- W (Im-3m), freestanding 0.67-nm-thick (110)-oriented thin film, 3 atomic planes, ordered array of 7 O adatoms per nm² on the upper surface, at 300 K, current flow in the [1-1-1] direction: DFT (r2SCAN) (remark: not checked against measurements) ratio to the bulk's conductivity (at the same constant relaxation time) 0.548